gas-phase reaction MoO2(acac)2 + cyclo[NHSiH2NHSiH2] → MoO2(NHSiH2NHSiH2OC(CH3)(CHC(O)(CH3)))(acac), second reactant: a molecular model of a silazane ring of two Si; surface modeled: silicon nitride; acac: acetylacetonate | PBE0-D3(BJ)//ωB97X-D3(BJ) (ωB97X-V for some structures) (remark: not checked against measurements; another of the model's groups binds in the highest saddle, which may lie too low; a structure keeps a stray imaginary mode; part of the path wasn't followed, so the barrier may be higher) | enthalpy barrier at 298 K with respect to the free reactants on the singlet potential energy surface: 13.1 kJ mol⁻¹
gas-phase protolysis InCp + CH3C(O)OH → In(CH3C(O)O) + CpH | CCSD(T)//ωB97X-D3(BJ) (remark: the same calculation in ωB97M-V missed its lab check on activation energies; its basis overbinds saddles with such heavy atoms, so the barrier is probably too low) | enthalpy barrier at 298 K with respect to the free reactants on the singlet potential energy surface: 56.6 kJ mol⁻¹
the gas-phase oxidative addition Pt(CH3)2 + PH3 → PtH(CH3)2(PH2) | PBE0-D3(BJ)//ωB97X-D3(BJ) (remark: the same calculation in ωB97M-V missed its lab check on activation energies; a lower saddle may exist; strong spin-orbit coupling is left out) | enthalpy of activation at 298 K (triplet pathway, from separated reactants): 94.7 kJ mol⁻¹
the gas-phase insertion NbH3Cp2 + SiCl2 → NbH2(SiHCl2)Cp2 | r²SCAN-D4//ωB97X-D3(BJ) (remark: the same calculation in ωB97M-V missed its lab check on activation energies) | enthalpy barrier at 298 K with respect to the free reactants on the singlet potential energy surface: -54.9 kJ mol⁻¹
gas-phase oxidative addition Ir(hfac)(CO)2 + HI -> IrH(hfac)I(CO)2 (hfac = hexafluoroacetylacetonate), hfac: hexafluoroacetylacetonate | ωB97M-V//ωB97X-D3(BJ) (remark: this method missed its lab check on activation energies) | enthalpy barrier at 298 K with respect to the free reactants on the singlet potential energy surface: 31.1 kJ mol⁻¹
gas-phase addition pathway from WOF4 + HF to W(OH)F5 | PW6B95-D3(BJ)//ωB97X-D3(BJ) (ωB97X-V for some structures) (remark: not checked against measurements) | enthalpy barrier at 298 K with respect to the free reactants on the singlet potential energy surface: 60.2 kJ mol⁻¹
vapor-phase abstraction reaction of Si(OCH3)4 with oxygen atoms producing Si(OCH2)(OCH3)3 and OH | PBE0-D3(BJ)//ωB97X-D3(BJ) (remark: the same calculation in ωB97M-V missed its lab check on activation energies) | enthalpy of activation at 298 K (triplet pathway, from separated reactants): -16.4 kJ mol⁻¹
the gas-phase abstraction Ga(C2H5)3 + O → Ga(C2H4)(C2H5)2 + OH | r²SCAN-D4//ωB97X-D3(BJ) (remark: the same calculation in ωB97M-V missed its lab check on activation energies; the saddle lies below the separated products) | enthalpy of activation at 298 K (triplet pathway, from separated reactants): -162.0 kJ mol⁻¹